DFT results

NaCaP (F-43m) was studied in PET-MAD-S 1.6 (machine-learned potential), where its B0 equals 40 GPa. ZnSc2CSn (P4/mmm) was studied in MACE-MPA-0 (machine-learned potential), where its B0 equals 84 GPa. Within PBEsol, A15 V3Pd (Pm-3n) is found to have a B0 of 216 GPa. Within vdW-DF3-opt2, Ba3Mg2Cu2Sb4 (P-3m1) is found to have a B0 of 44 GPa. Cd4SSe2Te (I-42m) was studied in PET-OMat-S (machine-learned potential), where its B0 equals 44 GPa. GdTlS2 (R-3m) was studied in MACE-MPA-0 (machine-learned potential), where its B0 equals 40 GPa. Within LDA, MnCdAl2 (I4/mmm) (remark: not the ground state) is found to have a B0 of 129 GPa. Within PBEsol, SrRuTeO6 (P312) is found to have a B0 of 102 GPa. Within PET-OMat-S (machine-learned potential), WTiCo8Al2 (P3m1) is found to have a B0 of 177 GPa. CoGaAl2 (Cmcm) was studied in PET-OMat-S (machine-learned potential), where its B0 equals 103 GPa. Li2Ga2SiS6 (Cc) was studied in PBEsol, where its B0 equals 34 GPa. Within SOGGA, Ca2MgGeN (P4/mmm) is found to have a B0 of 67 GPa. HfRh4Ag2Si (P4/mmm) (fixed HfRh4Zn2Si cell) was studied in PBEsol, where its B0 equals 291 GPa. BaCaO2 (P4/mmm) was studied in HSE06, where its B0 equals 88 GPa. ScPbIO6 (P312) was studied in MACE-MPA-0 (machine-learned potential), where its B0 equals 83 GPa. Within PBEsol, NaHgS (C2/m) is found to have a B0 of 17 GPa. Within MACE-MPA-0 (machine-learned potential), TiNiB (P-3m1) is found to have a B0 of 182 GPa. WNi3 (Pmmn) was studied in r2SCAN, where its B0 equals 273 GPa. Within HISS, Al5PtNi2 (I4/mmm) is found to have a B0 of 163 GPa. Within PBEsol, Ta6Pt7 (R-3m) is found to have a B0 of 269 GPa. Within r2SCAN, GdPdAl (P-62m) is found to have a B0 of 97 GPa. Within PBEsol, Sr2SbI (R-3m) is found to have a B0 of 24 GPa. RhCu2Al4 (Cmmm) was studied in MACE-MPA-0 (machine-learned potential), where its B0 equals 138 GPa. NaLi3O4 (P-1) (P-1 order with 56% unlike pairs) was studied in SevenNet-0+D3(BJ) (machine-learned potential), where its B0 equals 54 GPa.